{"compound": "Al", "space_group": "Fm-3m, #225", "system": "decohesion at a (111) layer of osmium atoms substituting for aluminum, 3.63 Os atoms/nm² (1 per 4 primitive in-plane cells), charge-neutral supercell, cleavage plane between atomic layers 2.30 Å apart, Os in the crystal prior to cleavage", "method": "r2SCAN", "remark": "estimated from the stress that remains", "out-of-plane expansion at the sheet [Å]": -0.12}